DFT results

Formula; Symmetry; Method; Formation energy referenced to the R3m phases of Cu3TeS3Cl and Ag3TeS3Cl [meV/atom]
Cu2AgTeS3Cl; No. 8; PBE; -1.050
CuAg2TeS3Cl; No. 8; PBE; -2.124